Calculated properties

Crystal, System, Functional, Remark, Result
clean Al(111), "C atom (in C2H6N; bonded to 3 H and N; one of 2 alike) of the adsorbed product of the step SiMe3* → SiMe2* + Me* (earlier: SiMe3(NMe2) dissociates at its bond to NMe2), coverage 0.91 per nm²", RPBE ΔSCF on r2SCAN+rVV10 geometries, not checked against measurements; the product may have lower forms, "C 1s BE shift from C attached to 3 H and one N in TMSDMA vapor, after addition of the adsorbate-free substrate's work function -1.38 eV"
BCl3 adsorbed on a bare GaN(10-10) slab, "coverage 1.01 per nm², intact", r2SCAN+rVV10, "not checked against measurements; at best metastable, as a reacted form is lower in r2SCAN+rVV10", "E_slab+ads − E_slab − E_ads,free -0.65 eV"
gas-phase ion-pair formation e⁻ + W(NtBu)2 → W(NtBu)⁻ + NtBu⁺ (rearranged) + e⁻, -, ωB97M-V//ωB97X-D3(BJ), not checked against measurements; spin-contaminated, thermochemical threshold E_th(0 K) 10.62 eV
pristine RuAl(110), "C atom (in CH3; bonded to 3 H, and to 2 Ru and Al of the surface) of reacted SiMe3(OMe) (split into C3H9OSi (on Al and Ru) and CH3 (on Al and Ru)), coverage 1.00 per nm²", PBEsol ΔSCF on r2SCAN+rVV10 geometries, not checked against measurements; other products may be lower, "core-level C 1s binding-energy shift (relative to C bonded to 3 H and O in gaseous SiMe3(OMe), after adding the adsorbate-free surface's work function) -3.00 eV"
neutral Tl atom interacting with a neutral Bi atom in vacuum, "lowest electronic state found, head-on collision, by centre-of-mass energy", scalar-relativistic LDA, "not checked against measurements; lacks spin-orbit coupling, which matters here", internuclear separation at closest approach for E = 1 eV 2.137 Å; internuclear separation at closest approach for E = 3 eV 2.027 Å; internuclear separation at closest approach for E = 10 eV 1.831 Å; internuclear separation at closest approach for E = 30 eV 1.603 Å; internuclear separation at closest approach for E = 100 eV 1.331 Å
(110) surface of molybdenum carrying 0.9 F per nm² on the terrace, "etch step *MoF3 + *F → MoF4(g) (the Mo is an adatom, and takes F from the terrace), 1.12 nm² cell", rev-vdW-DF2//r2SCAN+rVV10, not checked against measurements; a structure isn't fully relaxed; its electronic state is in doubt; the path was followed in a higher electronic state, reverse activation barrier relative to the adsorbed products 0.39 eV
"MoSi2(10-11) surface reaction CH2NH2* → CH2NH* + H* (hexagonal crystal structure, Si-terminated slab)", -, harmonic transition-state theory on rev-vdW-DF2, this method missed its lab check on barriers; the surface itself rearranges, log10(k_f/s⁻¹) at 200 °C 5.5; log10(k_f/s⁻¹) at 300 °C 6.8; log10(k_f/s⁻¹) at 400 °C 7.8
"initially bare monoclinic HfO2(-111), then modified (O replaced by 2 Br: 3.1 per nm²)", "recoil ejection of Br from the surface, kick along the outward normal to the Br atom, which has 1 Br-Hf bond to the surface and is outermost, 1.31 nm² cell at 0 K", r2SCAN molecular dynamics, "not checked against measurements; the fragment may still share charge with the slab where its flight was stopped; from the kinematics of one elastic head-on hit from behind, so not a sputtering threshold", minimum He projectile energy E_min for the threshold recoil 26.5 eV; minimum Ne projectile energy E_min for the threshold recoil 7.49 eV; minimum Ar projectile energy E_min for the threshold recoil 5.42 eV; minimum Kr projectile energy E_min for the threshold recoil 4.82 eV; minimum Xe projectile energy E_min for the threshold recoil 5.12 eV; threshold electron energy for knock-on ejection 153 keV
gas-phase reaction AlH3 + H2S → AlH2(SH) + H2, -, ωB97M-V//PBE0-D3(BJ), not checked against measurements; the barrier from the reactants' complex may be much higher, "H_TS − ΣH(separated reactants) at 298 K, one step 3.4 kJ mol⁻¹; one-step free-energy barrier at T = 298 K and p = 1 bar, measured from the isolated reactants 42 kJ mol⁻¹; one-step free-energy barrier at T = 500 K and p = 1 bar, measured from the isolated reactants 68 kJ mol⁻¹; one-step free-energy barrier at T = 700 K and p = 1 bar, measured from the isolated reactants 94 kJ mol⁻¹"
β-silicon nitride, "Fe in an interstitial position (Fe_i), charge -2, spin 1, about Cs symmetry", r2SCAN on HSE06 geometries, -, combined contribution of all iron atoms to the net spin magnetisation 2.26 electrons; combined contribution of all nitrogen atoms to the net spin magnetisation -0.01 electrons; combined contribution of all silicon atoms to the net spin magnetisation -0.25 electrons
amorphous InGaZnO4 (cooled at 270 K/ps), "Zn atom (neighbours O at 1.93, 2.00 and 2.04 Å; H at 1.69 Å; nearest metal Zn at 2.83 Å; 1.64 Å from the defect) at an O vacancy holding one H (charge +1; as H on metal; the missing O was bonded to 1 In, 1 Ga and 2 Zn; nearest metals Zn at 1.6 Å, In at 2.2 Å, Zn at 2.6 Å, Ga at 3.1 Å and In at 3.4 Å)", LAK on r2SCAN geometries, "such values missed their lab check; a learned potential made the glass; includes a lasting rearrangement of the glass; the sign means little, as η is near 1", ⁶⁷Zn NQCC (C_Q) 14.0 MHz; quadrupolar asymmetry 0.96
a free-standing (011) film of 8 cation layers cut from polar orthorhombic (Pca21) Hf0.5Zr0.5O2, "polar axis c, Hf and Zr in alternate planes, with 5 H2O taken up on each face per 37 Å² cell", r2SCAN+rVV10, not checked against measurements, mean nearest-neighbor cation–anion distance in cation layer 7 from the polarization's positive face 2.129 Å; mean nearest-neighbor cation–anion distance in cation layer 8 from the polarization's positive face 2.126 Å
lanthanum- and germanium-doped Pca2_1 ZrO2 with the two dopants on 6.25% and 3.12% of the cation sites respectively and 1.56% of the O sites vacant for charge compensation, "stress-free, one quasi-random Zr29La2GeO63 cell", r2SCAN meta-GGA, "not checked against measurements; uncertain, as one strain is very soft", "Hill bulk modulus, B_H 193 GPa; shear modulus (Voigt–Reuss–Hill average) 80 GPa"
gas-phase reaction SiBr4 + HF → SiFBr3 + HBr, -, r2SCAN-D4//PBE0-D3(BJ), not checked against measurements; the barrier from the reactants' complex may be much higher, "H_TS − ΣH(separated reactants) at 298 K, one step 111.8 kJ mol⁻¹"
"bare CoSi2(111), ending in a Si-Co-Si trilayer", "N atom (bonded to N, and to Co of the surface) of intact adsorbed N2, coverage 0.91 per nm²", RPBE ΔSCF on r2SCAN+rVV10 geometries, not checked against measurements, "ΔE_B(N 1s) vs. N bonded to N in N2(g), Φ of the adsorbate-free surface added -4.35 eV"
"ZnO(10-10) (wurtzite, P6_3mc, bare surface)", "reaction ZnCl2* + N2H4(g) → ZnCl2(N2H4)* at a top Zn atom (originally bonded to 3 O), 1.34 nm² cell", HSE06-D3(BJ)//r2SCAN+rVV10, not checked against measurements; a state may be metastable, ΔE_uptake of the ligand -1.78 eV
gas-phase reaction HCl + cyclo[CH2SiH2CH2SiH2] → CH3SiH2CH2SiH2Cl, second reactant: a molecular model of a carbosilane ring of two Si; surface modeled: a low-k organosilicate, ωB97M-V//ωB97X-D3(BJ), not checked against measurements, ΔH‡(298 K) relative to separated reactants on the singlet surface 109.7 kJ mol⁻¹
cluster of 6 Pd atoms on a WSe2 monolayer, "lowest form found, unreacted with the surface", HSE06+D3(BJ)//r2SCAN+rVV10, the same calculation in r2SCAN+rVV10 missed its lab check, "energy per atom to break the cluster up completely into isolated adatoms on the surface 0.29 eV; average energy per atom needed to remove all atoms of the cluster from the surface to vacuum as free atoms 2.33 eV; E_4 + E_2 − E_N (adsorbed clusters, N the total number of atoms) 0.99 eV"
diamond cubic silicon, "substitutional Ti (Ti_Si), charge -1, spin 1/2, about D2d symmetry, nucleus: Si with 4 Si at 2.35 to 2.36 Å, 5.95 Å from the atom with the most spin, mean of 4 alike", r2SCAN on HSE06 geometries, sensitive to the k-mesh; the isotropic part lacks core polarization, isotropic hyperfine constant a(²⁹Si) 1.58 MHz; silicon-29 dipolar hyperfine coupling constant (A∥ − A_iso)/2 0.20 MHz
rutile (001) TiO2/SnO2 SL, "2 and 1 cation planes in turn, stress-free, space group P21/c, the ideal rutile cell's axes a ≤ b", r2SCAN+rVV10, not checked against measurements; the rutile cell can't hold a distortion that may lower it, "a 4.642 Å; cell parameter along the b axis 4.643 Å; unit-cell dimension c 3.037 Å; cell volume per formula unit 32.73 Å³; largest deviation of α, β or γ from 90° 0.1 degrees"
gaseous Zn(O2CH)2, name: bis(formato)zinc, binary-encounter-Bethe (BEB) theory on Hartree-Fock orbitals with an ωB97M-V threshold, not checked against measurements, peak electron-impact TICS 10.9 Å²; electron impact energy at maximum σ_ion 104 eV
neutral Hf atom interacting with a neutral Au atom in vacuum, lowest electronic state found, scalar-relativistic r2SCAN, -, highest occupied orbital eigenvalue ε_H at 0.45 Å -3.62 eV; highest occupied orbital eigenvalue ε_H at 0.5 Å -2.86 eV; highest occupied orbital eigenvalue ε_H at 0.6 Å -3.96 eV; highest occupied orbital eigenvalue ε_H at 0.7 Å -3.97 eV; highest occupied orbital eigenvalue ε_H at 0.8 Å -4.28 eV; highest occupied orbital eigenvalue ε_H at 0.9 Å -4.30 eV
clean Ru(0001), "reaction Ru(cymene)(chd) → C16H21Ru* + H* (by C-H scission; Ru(cymene)(chd) = (1,3-cyclohexadiene)(p-cymene)ruthenium) at a full inhibitor layer of aniline (bound by aniline → C6H6N* + ½ H2; 1.9 per nm²), less one molecule per cell,, 1.57 nm² cell", optB88-vdW//r2SCAN+rVV10, not checked against measurements, energy change of reaction from isolated reactants to adsorbed products -2.05 eV
SiH3N(CH3)2 adsorbed on the Co/Si-terminated CoSi(100) surface, -, detailed balance with unit sticking on RPBE//rev-vdW-DF2, "the same calculation in rev-vdW-DF2 missed its lab check on binding energies; some starts fell apart, so it may be short-lived", common logarithm of the desorption rate coefficient k_des in s⁻¹ at 200 °C 10.5; common logarithm of the desorption rate coefficient k_des in s⁻¹ at 300 °C 11.8; common logarithm of the desorption rate coefficient k_des in s⁻¹ at 400 °C 12.7
clean W(110), "surface W atom (bonded to 10 W, and to O of the adsorbate; level with the adsorbate-free surface's top heavy atom; one of 3 alike) beside intact adsorbed HCOOH, coverage 0.88 per nm²", r2SCAN+rVV10, -, minimum W–W bond length 2.68 Å; maximum W–W bond length 3.34 Å; W–O bond length to the adsorbate 2.11 Å
"slab model of the monoclinic ZrO2 (-111) surface (P21/c, free-standing, 8 cation layers)", bare, r2SCAN+rVV10, not checked against measurements; the k-mesh can miss a band edge, "χ (bulk CBM, two-surface average) 3.02 eV"
free-standing (101)-cut membrane of rutile-structured TiO2 (P42/mnm) comprising 6 cationic layers, "2×1 cell, with 1 NH3 taken up on each face per 50 Å² cell", r2SCAN on r2SCAN+rVV10 geometries, not checked against measurements, "surface energy σ (mean of both faces, relative to the crystal and free NH3 at 0 K) 0.80 J m⁻²; ΔE_ads per NH3 vs. the bare slab (exothermic if negative) -1.366 eV"
"N2O/Co(0001), clean surface", "coverage 1.19 per nm², reacted: split into N2 (on Co) and O (on Co), 1 N-O bond opened", r2SCAN+rVV10, this method missed its lab check; other products may be lower, "adsorption energy with surface reaction, referenced to the gas-phase molecule (exothermic negative) -3.82 eV"
amorphous In-Ga oxide (In:Ga = 1:5), "Ga atom (neighbours O at 1.83, 1.85, 1.86 and 1.93 Å; nearest metal In at 3.00 Å; 4.41 Å from the defect) at an O vacancy holding two H (charge +1; as H2; the missing O was bonded to 3 Ga; nearest metals Ga at 2.2 Å, Ga at 2.2 Å, Ga at 2.5 Å, In at 3.5 Å and Ga at 3.7 Å)", HSE06 on r2SCAN geometries, a learned potential made the glass; it may ionize in a larger cell; this form is never the stable one in HSE06, N_s↑ − N_s↓ in the atom's PAW sphere 0.008 electrons; spin-up minus spin-down p occupancy of the atom's PAW sphere 0.005 electrons; d-projected spin population within the atomic PAW sphere 0.001 electrons
"aqueous conversion of [Sr(C2H4O7P2)(H2O)5]²⁻ (distorted square antiprismatic, singlet, ligand bound by 1 alcohol OH and 2 phosphoryl O, protonated at coordinated alcohol O) to [Sr(C2H5O7P2)(OH)(H2O)6]²⁻ (square antiprismatic, singlet, ligand bound by 1 phosphoryl O, protonated at alcohol O and phosphoryl O)", "balanced by liquid water; ligand, in any protonation state: 1-hydroxyethane-1,1-diphosphonate", r2SCAN-D4/SMD//B3LYP-D4 with no outer waters, not checked against measurements, change in standard Gibbs free energy at 25 °C 28.0 kJ mol⁻¹
Al[N(CH3)2]3I adsorbate on the Al-terminated Al3Ta(110) slab, -, RPBE//rev-vdW-DF2, the same calculation in rev-vdW-DF2 missed its lab check, "reaction energy of formation from solid aluminum and the gases CH4, NH3, HI and H2 4.66 eV"
reaction Ir(acac)* → Ir* + acac* on Ir(111), acac: acetylacetonate, rev-vdW-DF2, this method missed its lab check, "intrinsic activation energy of the surface step, from the adsorbed reactant 1.24 eV"